Simulation summary

BiSbO3 in Pna21 by PBEsol → D_calc 7.34 g cm⁻³
RaGe2Br6 in Cmmm by r2SCAN+rVV10 → D_calc 4.44 g cm⁻³, decomposition energy (negative if stable) 85 meV/atom, cohesive energy per atom 3.20 eV/atom